Compound	Space group	System	Functional	Result
orthorhombic SnMgSr	Pnma, No. 62	neutral missing Sn atom (VSn), tin chemical potential at its upper limit	r²SCAN	formation energy 3.16 eV
Sr2Cu3O4Br2	I4/mmm	(001) surface, ending in half a plane of Br over Sr, from the bulk band edges	HSE	electron affinity 4.05 eV